We ran DFT (r2SCAN) on IPTh (R3̄m) and found that its ΔEf is -1.47 eV atom⁻¹.